We ran rev-vdW-DF2 on CC(CF3)O adsorbed on the Rh (211) facet and found that its shortest C–Rh bond length between adsorbate and surface is 1.99 Å, its shortest O–Rh bond length between adsorbate and surface is 2.08 Å, its length of the longest C-C bond within the adsorbed species is 1.53 Å, its r(C–O) within the adsorbate is 1.34 Å and its maximum C-F bond length within the adsorbate is 1.36 Å. We ran rev-vdW-DF2 on adsorbed CH3CCC(CH3)O on Al/Rh-terminated RhAl(110) and found that its shortest C–Rh bond length between adsorbate and surface is 2.08 Å, its shortest C–Al bond length between adsorbate and surface is 2.15 Å, its shortest O–Al bond length between adsorbate and surface is 1.88 Å, its length of the longest C-C bond within the adsorbed species is 1.51 Å and its r(C–O) within the adsorbate is 1.30 Å.